First-principles data

formula, symmetry, system, functional, remark, result
boron carbide (B4C), "Cm, No. 8", "Cr interstitial defect (Cr_i), under the most favourable growth conditions for the dopant, Δμ_Cr = -0.74 eV relative to the elemental phase", r2SCAN with HSE06 band edges, a lower state may be missing; an unsure finite-size correction; not checked against measurements, formation energy in the +3 charge state with the Fermi level at the valence band maximum 2.44 eV; formation energy in the +2 charge state with the Fermi level at the valence band maximum 2.68 eV; formation energy in the -4 charge state with the Fermi level at the valence band maximum 20.14 eV
net deposition reaction MoCl4 (g) + 2 Si2H6 (g) -> MoSi2 (s) + 2 SiCl2 (g) + 6 H2 (g), -, -, CCSD(T) with measured sublimation enthalpies and rev-vdW-DF2's formation energy of the solid, -, Δ_rH(298 K) -2.99 eV
gas-phase dissociative electron attachment e⁻ + HfCp2(NH2)2 → HfCp2(NH2) + NH2⁻, -, -, ωB97M-V//ωB97X-D3(BJ), not checked against measurements, thermodynamic energy threshold E_thr at 0 K 3.08 eV
*CH2CH → *CH2C + *H over Ru(10-11), -, -, harmonic transition-state theory on RPBE//rev-vdW-DF2, -, log10 of the rate constant of the forward reaction in s⁻¹ at 200 °C 12.1; log10 of the rate constant of the forward reaction in s⁻¹ at 300 °C 12.3; log10 of the rate constant of the forward reaction in s⁻¹ at 400 °C 12.5; log10 of the backward rate constant in site⁻¹ s⁻¹ at 300 °C and unit coverages 6.7
breakdown of CH3C(C)(CH2)NH2 already adsorbed on cobalt (0001) into CH3C(C)NH2* and CH2*, -, -, optB88-vdW//rev-vdW-DF2, the same calculation in rev-vdW-DF2 missed its lab check, activation energy (E_a) relative to the adsorbed reactant state 0.44 eV
nickel monoaluminide (NiAl), "Pm-3m, No. 221", "bromine trapped by the aluminum vacancy, Br coordination: 8 Ni + 6 Al, vacancy E_f included, Br ref.: HBr with H2 evolved, Al ref.: pure element", RPBE on rescaled r2SCAN geometries, not checked against measurements, dissolution energy neglecting zero-point vibrations 4.75 eV; E_sol incl. r2SCAN ZPE 4.74 eV
atomic phosphorus adsorbed as a layer on Rh(111), -, slab cell with a surface area of 1.01 nm², optB88-vdW//rev-vdW-DF2, -, "adsorbate formation energy averaged over the layer, 13.9 nm⁻², with chemical potentials set by PH3(g) and H2(g) -1.16 eV; adsorbate formation energy averaged over the layer, 15.9 nm⁻², with chemical potentials set by PH3(g) and H2(g) -0.99 eV"
BN adspecies on the Si termination of tetragonal WSi2(112), -, -, optB88-vdW//rev-vdW-DF2, the same calculation in rev-vdW-DF2 missed its lab check; the surface itself rearranges, "ΔE_form with BH3, NH3 and H2 gases as the energy reference -0.59 eV"